DFT results

r2SCAN+rVV10 gives K₂SeS₄ (C2) a magnetization M of 0.00 μB/atom.
r2SCAN+rVV10 predicts that the (100) surface of LaReO4(CO3) (P21) has a surface energy γ of 0.44 J m⁻².
hybrid DFT (HSE06) predicts that VTaCa₂O₆ (P2₁/c) has an atomic volume of 11.6 Å³/atom.
DFT (r2SCAN) gives the (010) face of Ru₄CdPb₃O₁₄ (C2) a surface energy γ of 0.91 J m⁻².
r2SCAN+rVV10 predicts that Ta₃S₄ (P3m1) has a volumetric mass density of 9.02 g cm⁻³, a formation energy ΔEcp relative to the most competing phases of 130 meV atom⁻¹, a cohesive energy Ec of 6.39 eV per atom and a DOS(EF) of 0.38 per eV per atom.
r2SCAN+rVV10 gives ordered Cd₀.₂₅Zn₀.₇₅Se (I4̄2m) an elastic shear modulus of 25 GPa and an elastic modulus of 66 GPa.
DFT (r2SCAN) gives V₅BiAg₆F₃₆ (C2/m) (no spin) a volumetric mass density of 3.98 g cm⁻³ and a cohesive energy Ec of 3.98 eV per atom.
DFT (r2SCAN) gives Rh an E_form of 0.00 eV per atom.
DFT (r2SCAN) predicts that the (001) face of PdRb₂GeO₄ (P4₂/n) (remark: perhaps lowered by a distortion) has a surface energy γ of 0.47 J m⁻².
hybrid DFT (HSE06) gives OsCoO₄ (C2/m) a theoretical Eg of 0.98 eV.
r2SCAN+rVV10 gives the (111) surface of LuTaOs2 (Fm-3m) a surface energy γ of 3.19 J m⁻².
r2SCAN+rVV10 predicts that TlAu₂Nb₃C₂ (P3m1) has an E_form of -0.36 eV per atom.
DFT (r2SCAN) gives the (101) surface of MoBe12 (I4/mmm) a surface energy γ of 2.36 J m⁻².
HSEsol gives BaBeO2 (R-3c) an atomic volume of 14.8 Å³/atom.
DFT (r2SCAN) gives AlAgO₂ (Pna2₁) an elastic shear modulus of 32 GPa and an elastic modulus of 88 GPa.
DFT (r2SCAN) gives In₂Ni₃Si₂ (P2₁/m) a volumetric mass density of 7.25 g cm⁻³, a cohesive energy Ec of 4.32 eV per atom and a DOS(EF) of 0.26 per eV per atom.
DFT (r2SCAN) gives Th₅Y (P3̄m1) a bulk modulus of 52 GPa.
DFT (r2SCAN) predicts that GaAlSe3 (Cm) has an atomic volume of 25.4 Å³/atom.
DFT (r2SCAN) predicts that TaWB (P3m1) has a bulk modulus of 264 GPa.
HSEsol gives zinc-blende MgSe (F4̄3m) a magnetization M of 0.00 μB/atom.
DFT (r2SCAN) predicts that CrZr2VN4 (P63/mmc) has a volumetric mass density of 6.73 g cm⁻³, a formation energy ΔEcp relative to the most competing phases of 191 meV atom⁻¹, a cohesive energy Ec of 6.18 eV per atom and a DOS(EF) of 0.28 per eV per atom.
DFT (r2SCAN) predicts that VSn₃Mg₇LiO₁₆ (P2) has a volumetric mass density of 4.44 g cm⁻³, a formation energy ΔEcp relative to the most competing phases of 53 meV atom⁻¹ and a cohesive energy Ec of 5.14 eV per atom.
DFT (r2SCAN) gives AlAg₂LaTe₄ (I4̄2m) an atomic volume of 29.9 Å³/atom.
DFT (r2SCAN) predicts that FeGaAlSe4 (P3m1) has a max. atomic moment of 3.41 μB, a μ_0M_s of 0.00 T and a magnetic energy difference ΔE = E_other − EFM (lowest-energy other order) of -40 meV per magnetic atom.
DFT (r2SCAN) predicts that Bi₄NiFe₂Mn₂ (C2/m) has a volumetric mass density of 9.69 g cm⁻³, a formation energy ΔEcp relative to the most competing phases of 220 meV atom⁻¹, a cohesive energy Ec of 3.14 eV per atom and a DOS(EF) of 0.56 per eV per atom.
DFT (r2SCAN) predicts that SnCo₄Zr (F4̄3m) has an atomic volume of 13.9 Å³/atom.
DFT (PBEsol) gives the (011) face of InPtSi₄P₃ (P1) (remark: may be polar) a surface energy γ of 1.09 J m⁻².
DFT (PBEsol) gives NaSr₂S₂O₉H (P3₁) an atomic volume of 13.2 Å³/atom.
r2SCAN+rVV10 gives Rb2NaLiYb4I12 (C2/m) an elastic shear modulus of 7 GPa and an elastic modulus of 17 GPa.
the study of adsorption in BEEF-vdW (on RPBE's structures) gives the (100) face of Au₃AgPt₂ (Amm2) (slab: large) a standard deviation σ_BEEF of the binding energy of adsorbed OH of 0.18 eV, a standard deviation σ_BEEF of the binding energy of adsorbed OOH of 0.33 eV and a BEEF-vdW ensemble standard deviation of E_ads(OH) − E_ads(OOH) of 0.17 eV.
r2SCAN+rVV10 gives Nb2Mo3O14 (Cm) a bulk modulus of 84 GPa.
DFT (r2SCAN) gives ZnCuNd (Pnma) an atomic volume of 19.8 Å³/atom.